Computed values

Formula & Space group & Case & Method & Result \\
\hline
In4TeSe2 & Pnnm & temperature: 300 & derived from AMSET without the carriers' screening of phonons (r2SCAN's bands fitted to HSE06's, with spin-orbit coupling), and from the phonons' Boltzmann equation (r2SCAN+rVV10) & figure of merit zT at 600 K and optimal electron doping, with κl scaled from its 300 K value 0.72 \\
ScB12 (scandium dodecaboride) & Fm-3m & (311) face & r2SCAN & surface energy 2.9 J m⁻² \\
CuAuSiTe3 & P21 & - & r2SCAN & enthalpy of formation -0.1 eV/atom \\
orthorhombic zinc tin nitride & Pna21 & (110) face & r2SCAN & surface energy 1.6 J m⁻² \\